Calculated properties

B4 zinc monoxide, Na–Ag defect pair (Na_Zn–Ag_Zn), charge 0, spin 1, about Cs symmetry, nucleus: Zn with 4 O at 1.95 to 2.02 Å, 3.25 Å from the atom with the most spin, mean of 2 alike by r2SCAN on HSE06 geometries (remark: the isotropic part lacks core polarization) → ⁶⁷Zn isotropic hyperfine interaction A_iso -4.73 MHz, axial hyperfine parameter b(⁶⁷Zn) (where A∥ = a + 2b) 0.57 MHz
aqueous-phase oxidation of the germanium–silicon bond in Ge(OH)3-SiH3 (a model cluster for SiGe) using H2O2 as the oxidant along with HCl, extra explicit H2O: 3, etchant: 1 M and preassociated, oxidation: multistep by PBE0-D3(BJ)/SMD//B3LYP-D4 (remark: this method missed its lab check; ωB97M-V's barriers for Ge and SiGe are far above those from measured etch rates) → Gibbs free energy of activation ΔG‡ at 25 °C for the greatest climb from the reactants or any previously reached minimum (whether or not on the path) 74.5 kJ mol⁻¹, log10 of the reaction rate per bond in 1/s from the Eyring equation at 25 °C with the preassociated etchant complex at 1 M -0.3